r2SCAN+rVV10 gives a bilayer of GaSe-type Ga2SSe (Se-Ga-Ga-S from the bottom) on ZrS2 in AbC BccB stacking (sites lettered from the bottom, anions in capitals, strained to a common lattice) (remark: not checked against measurements) a valence band maximum relative to the vacuum above (at 0.21 of the way from Γ to K) of -6.285 eV, a share of the valence band maximum on layer 1 from the bottom of 8 %, a share of the valence band maximum on layer 2 from the bottom of 92 %, a conduction band minimum relative to the vacuum above (at M) of -5.466 eV, a share of the conduction band minimum on layer 1 from the bottom of 99 % and a share of the conduction band minimum on layer 2 from the bottom of 1 %.
LDA predicts that a bilayer of H-WSeTe (Te-W-Se from the bottom) on H-WSeTe (Se-W-Te from the bottom) in AbA BcB stacking (sites lettered from the bottom, anions in capitals) (remark: not checked against measurements) has a valence band maximum relative to the vacuum above of -5.561 eV and a conduction band minimum relative to the vacuum above of -4.298 eV.
HSE06 on r2SCAN+rVV10 geometries gives bilayer WSSe with the S–S interface (Se–W–S/S–W–Se) and AbA BcB stacking (under -2% biaxial strain, stacking listed bottom to top, anions in uppercase) (remark: not checked against measurements) a valence band maximum relative to the vacuum above (at Γ) of -5.106 eV, a share of the valence band maximum on layer 1 from the bottom of 48 %, a share of the valence band maximum on layer 2 from the bottom of 52 %, a conduction band minimum relative to the vacuum above (at 0.53 of the way from Γ to K) of -3.259 eV, a share of the conduction band minimum on layer 1 from the bottom of 59 % and a share of the conduction band minimum on layer 2 from the bottom of 41 %.
optB86b-vdW predicts that a heterostructure of monolayer ZrSe2 on polar monolayer CuBiP2Se6 (√3×√3-on-1×1 heterostructure, rotation angle θ = 30°, misfit strain in the polar layer, which is polarized toward the ZrSe2 on its Cu-containing side) (remark: not checked against measurements) has a valence band maximum relative to the vacuum above of -5.697 eV and a conduction band minimum relative to the vacuum above of -5.316 eV.
optB86b-vdW gives a bilayer of H-MoSeTe (Se-Mo-Te from the bottom) on H-MoSeTe (Te-Mo-Se from the bottom) in AbA BaB stacking (stacking listed bottom to top, anions in uppercase) (remark: not checked against measurements) a valence band maximum relative to the vacuum above of -4.389 eV and a conduction band minimum relative to the vacuum above of -3.707 eV.
HSE06 on r2SCAN+rVV10 geometries gives a bilayer of H-WSTe (S-W-Te from the bottom) on H-WSTe (Te-W-S from the bottom) in AbA CbC stacking (stacking listed bottom to top, anions in uppercase) (remark: not checked against measurements) a valence band maximum relative to the vacuum above (at Γ) of -3.879 eV, a share of the valence band maximum on layer 1 from the bottom of 50 %, a share of the valence band maximum on layer 2 from the bottom of 50 %, a conduction band minimum relative to the vacuum above (at 0.56 of the way from Γ to K) of -2.937 eV, a share of the conduction band minimum on layer 1 from the bottom of 50 % and a share of the conduction band minimum on layer 2 from the bottom of 50 %.
rev-vdW-DF2 with spin-orbit coupling gives the ZrSe2/Al2Se3 heterobilayer with polar α-In2Se3-type Al2Se3 (1×1/1×1 stacking, polar layer strained to match, polarization pointing toward ZrSe2 on its tetrahedral side) (remark: not checked against measurements; rough, as the gap is nearly or fully closed) a valence band maximum relative to the vacuum above (at Γ) of -5.330 eV, a share of the valence band maximum on layer 1 from the bottom of 100 %, a share of the valence band maximum on layer 2 from the bottom of 0.00 %, a conduction band minimum relative to the vacuum above (at M) of -5.359 eV, a share of the conduction band minimum on layer 1 from the bottom of 1 % and a share of the conduction band minimum on layer 2 from the bottom of 99 %.
HSE06 on r2SCAN+rVV10 geometries gives a bilayer of HfSSe (Se-Hf-S from the bottom) on ZrS2 in AbC AbC stacking (sites lettered from the bottom, anions in capitals, strained to a common lattice) (remark: not checked against measurements) a valence band maximum relative to the vacuum above (at Γ) of -6.339 eV, a share of the valence band maximum on layer 1 from the bottom of 0.00 %, a share of the valence band maximum on layer 2 from the bottom of 100 %, a conduction band minimum relative to the vacuum above (at M) of -5.045 eV, a share of the conduction band minimum on layer 1 from the bottom of 97 % and a share of the conduction band minimum on layer 2 from the bottom of 3 %.
rev-vdW-DF2 with spin-orbit coupling predicts that a bilayer of ZrSSe (S-Zr-Se from the bottom) on SnS2 in AbC BaC stacking (sites lettered from the bottom, anions in capitals, strained to a common lattice) (remark: not checked against measurements) has a valence band maximum relative to the vacuum above (at Γ) of -5.860 eV, a share of the valence band maximum on layer 1 from the bottom of 0.00 %, a share of the valence band maximum on layer 2 from the bottom of 100 %, a conduction band minimum relative to the vacuum above (at M) of -5.506 eV, a share of the conduction band minimum on layer 1 from the bottom of 98 % and a share of the conduction band minimum on layer 2 from the bottom of 2 %.
optB86b-vdW gives an antiparallel bilayer of H-WTe2 in AbA BaB stacking (stacking listed bottom to top, anions in uppercase) (remark: not checked against measurements) a valence band maximum relative to the vacuum above of -4.807 eV and a conduction band minimum relative to the vacuum above of -3.788 eV.
LDA predicts that a bilayer of GaSe-type Ga2SSe (Se-Ga-Ga-S from the bottom) on HfS2 in AbC AbbA stacking (sites lettered from the bottom, anions in capitals, strained to a common lattice) (remark: not checked against measurements) has a valence band maximum relative to the vacuum above of -6.180 eV and a conduction band minimum relative to the vacuum above of -5.549 eV.
optB86b-vdW gives an antiparallel bilayer of CdI2-type CaBr2 in AbC AcB stacking (sites lettered from the bottom, anions in capitals) (remark: not checked against measurements) a valence band maximum relative to the vacuum above of -7.561 eV and a conduction band minimum relative to the vacuum above of -2.850 eV.
LDA predicts that a bilayer of GaSe-type GaInS2 (S-In-Ga-S from the bottom) on SnS2 in AbC AccA stacking (anion positions in capital letters, lowest plane first, strained to remove the lattice mismatch) (remark: not checked against measurements) has a valence band maximum relative to the vacuum above of -6.152 eV and a conduction band minimum relative to the vacuum above of -4.993 eV.
r2SCAN+rVV10 predicts that a bilayer of GaSe-type Ga2SSe (S-Ga-Ga-Se from the bottom) on GaS in AbbA BaaB stacking (anion positions in capital letters, lowest plane first, strained to remove the lattice mismatch) (remark: not checked against measurements) has a valence band maximum relative to the vacuum above (at 0.14 of the way from Γ to K) of -5.928 eV, a share of the valence band maximum on layer 1 from the bottom of 52 %, a share of the valence band maximum on layer 2 from the bottom of 48 %, a conduction band minimum relative to the vacuum above (at M) of -3.620 eV, a share of the conduction band minimum on layer 1 from the bottom of 57 % and a share of the conduction band minimum on layer 2 from the bottom of 43 %.
rev-vdW-DF2 with spin-orbit coupling predicts that the AbA/CaC/BcB/CaC/AbA/BcB stacking of 6-layer WSe2 (stacking listed bottom to top, anions in uppercase) (remark: not checked against measurements) has a valence band maximum relative to the vacuum above (at K) of -5.085 eV, a share of the valence band maximum on layer 1 from the bottom of 0.00 %, a share of the valence band maximum on layer 2 from the bottom of 0.00 %, a share of the valence band maximum on layer 3 from the bottom of 0.00 %, a share of the valence band maximum on layer 4 from the bottom of 0.00 % and a share of the valence band maximum on layer 5 from the bottom of 1 %.
rev-vdW-DF2 with spin-orbit coupling predicts that a parallel bilayer of GaSe-type InS on ZrSe2 in AbC AbbA stacking (sites lettered from the bottom, anions in capitals, strained to a common lattice) (remark: not checked against measurements) has a valence band maximum relative to the vacuum above (at Γ) of -5.760 eV, a share of the valence band maximum on layer 1 from the bottom of 100 %, a share of the valence band maximum on layer 2 from the bottom of 0.00 %, a conduction band minimum relative to the vacuum above (at M) of -5.344 eV, a share of the conduction band minimum on layer 1 from the bottom of 98 % and a share of the conduction band minimum on layer 2 from the bottom of 2 %.
optB86b-vdW gives a bilayer of H-MoSTe (S-Mo-Te from the bottom) on H-MoSTe (Te-Mo-S from the bottom) in AbA CbC stacking (sites lettered from the bottom, anions in capitals) (remark: not checked against measurements) a valence band maximum relative to the vacuum above of -3.768 eV and a conduction band minimum relative to the vacuum above of -3.563 eV.
LDA gives a monolayer of SnS-type Ge2SSe whose upper sublayer holds Ge and S and whose lower sublayer holds Ge and Se (initialized with a polar distortion and relaxed) (remark: not checked against measurements) a valence band maximum relative to the vacuum above of -4.524 eV and a conduction band minimum relative to the vacuum above of -3.562 eV.
HSE06 on r2SCAN+rVV10 geometries predicts that a bilayer of GaSe-type GaInSe2 (Se-In-Ga-Se from the bottom) on GaSe-type GaInSe2 (Se-Ga-In-Se from the bottom) in AbbA BaaB stacking (stacking listed bottom to top, anions in uppercase) (remark: not checked against measurements) has a valence band maximum relative to the vacuum above (at 0.18 of the way from Γ to K) of -5.980 eV, a share of the valence band maximum on layer 1 from the bottom of 50 %, a share of the valence band maximum on layer 2 from the bottom of 50 %, a conduction band minimum relative to the vacuum above (at Γ) of -4.042 eV, a share of the conduction band minimum on layer 1 from the bottom of 50 % and a share of the conduction band minimum on layer 2 from the bottom of 50 %.
rev-vdW-DF2 with spin-orbit coupling predicts that an antiparallel bilayer of CdCl2 on SnSe2 in AbC AcB stacking (sites lettered from the bottom, anions in capitals, strained to a common lattice) (remark: not checked against measurements) has a valence band maximum relative to the vacuum above (at Γ) of -6.017 eV, a share of the valence band maximum on layer 1 from the bottom of 100 %, a share of the valence band maximum on layer 2 from the bottom of 0.00 %, a conduction band minimum relative to the vacuum above (at M) of -5.352 eV, a share of the conduction band minimum on layer 1 from the bottom of 98 % and a share of the conduction band minimum on layer 2 from the bottom of 2 %.
HSE06 on r2SCAN+rVV10 geometries predicts that SnSSe (S-Sn-Se from the top) on ZrSe2 in the AbC BcA stacking (anion positions in capital letters, lowest plane first, strained to remove the lattice mismatch) (remark: not checked against measurements) has a valence band maximum relative to the vacuum above (at Γ) of -6.477 eV, a share of the valence band maximum on layer 1 from the bottom of 99 %, a share of the valence band maximum on layer 2 from the bottom of 1 %, a conduction band minimum relative to the vacuum above (at M) of -5.472 eV, a share of the conduction band minimum on layer 1 from the bottom of 76 % and a share of the conduction band minimum on layer 2 from the bottom of 24 %.
HSE06 on r2SCAN+rVV10 geometries gives an AbC BcA-stacked parallel MgI2 bilayer (stacking listed bottom to top, anions in uppercase) (remark: not checked against measurements) a valence band maximum relative to the vacuum above (at Γ) of -7.030 eV, a share of the valence band maximum on layer 1 from the bottom of 50 %, a share of the valence band maximum on layer 2 from the bottom of 50 %, a conduction band minimum relative to the vacuum above (at M) of -2.630 eV, a share of the conduction band minimum on layer 1 from the bottom of 50 % and a share of the conduction band minimum on layer 2 from the bottom of 50 %.